Calculated properties

crystal	space group	system	functional	remark	ΔE_sub [eV]
tetragonal AlZnCu2Se4	I-42m	Sn_Al center, site fraction 1/4	r2SCAN+rVV10+SOC	-	1.19
L12 Cu3Au	-	Mg_Cu center, site fraction 1/24	r2SCAN	-	-0.59
Cr3Ge	Pm-3n	Pb substituting for Cr, 1 in 24	HSE06	doubtful: it includes the strain energy of another functional's geometry	4.45
tetragonal Sc4SiS3	I4/mmm	P_S center (site 1 of 2), site fraction 1/12	HSE06	-	0.62
tetragonal Pd2TiSb	P4/mmm	As_Sb center, site fraction 1/8	SevenNet-0 (machine-learned potential)	-	-0.04
triclinic RuLaBa2O6	P-1	Co_Ru center, site fraction 1/4	PBEsol	not the ground state	1.35
body-centered cubic vanadium	-	Sb_V center, site fraction 1/32	optB88-vdW	doubtful: it includes the strain energy of another functional's geometry	-0.38
rhombohedral ordered Ga0.5Al0.5O	R-3m	F_O center, site fraction 1/14	LDA	doubtful: it includes the strain energy of another functional's geometry	0.16